r2SCAN run on Sc2RhB6 (space group Pbam), (041) surface, ending in B over RhB2 finished: specific surface energy = 2.24 J/m2
r²SCAN+rVV10 with HSE06 band edges run on AgIn2SbTe2 (space group Cmc21), Sn on In's site finished: zero-phonon line for hole capture in charge state 0 = 0.26 eV, reorganization energy for hole capture by the q = 0 defect = 0.13 eV, average phonon energy ⟨ħω⟩ for hole trapping at a defect of charge 0 = 12 meV, Huang–Rhys factor S (lower bound, hole capture, q = 0) = 11.5, classical NMP hole-capture barrier (initial charge state 0) = 0.03 eV